When a neutral aluminum antisite on the indium site in ordered Al₀.₂₅In₀.₇₅P (space group No. 215) (32 atoms per supercell, pure elements as reference) is calculated with DFT (PBEsol), the formation energy is -0.68 eV.